Computed values

[PBEsol] Sr2CuO2I (space group R-3m): ΔEf = -2.05 eV per atom
[rev-vdW-DF2] SbInSe2Te (space group Cm) (remark: doubtful: it includes the strain energy of another functional's geometry): ΔEf = -0.31 eV per atom
[r²SCAN] CuInAl3GaO8 (space group R3m), (0001) in-plane biaxial strain of -1.5%: V/N = 9.9 Å^3/atom
[HSE12] ReMn2Ga (space group Fm-3m) (remark: doubtful: the cells may be in different spin or electronic states, so their differences needn't come from the stated change): DOS within ~0.2 eV of EF = 0.186 states/eV per atom, Fermi-surface average of vF = 3.199 10⁵ m/s
[r²SCAN+rVV10] Mo2SeTe3 (space group Pm), +3% uniaxial strain along [100]: V/N = 25.3 Å^3/atom
[PET-OMat-S (machine-learned potential)] Ba-Ca-Zn-Cd compound BaCaZnCd (space group F-43m): V/N = 31.9 Å^3/atom
[r²SCAN] half-Heusler HfNiPb: ΔEf = -0.41 eV per atom
[r²SCAN] chalcopyrite AgFeSe2 (space group I-42d): V/N = 24.0 Å^3/atom